AgCuHgSiSe4 (space group I-4); PBEsol; bulk elastic modulus: 64 GPa
trigonal Cl6 Cs1 Ga1 Sr1 (space group No. 149); PBEsol; bulk elastic modulus: 14 GPa
cubic Bi1 In1 O2 Y6 (space group No. 225); MACE-MPA-0 (machine-learned potential); bulk elastic modulus: 58 GPa
rhombohedral As1 In5 P4 (space group No. 160); PET-OMat-S (machine-learned potential); bulk elastic modulus: 56 GPa
cubic Mn1 Ta1 (space group No. 221); r²SCAN; bulk elastic modulus: 253 GPa
orthorhombic Ba2 Ge1 Mg2 Si1 (space group No. 26); MACE-MPA-0 (machine-learned potential); bulk elastic modulus: 35 GPa
LaInF4 (space group C2/c); PBEsol; bulk elastic modulus: 9 GPa
Y2AuCu3 (space group P4mm); PET-OMat-S (machine-learned potential); bulk elastic modulus: 87 GPa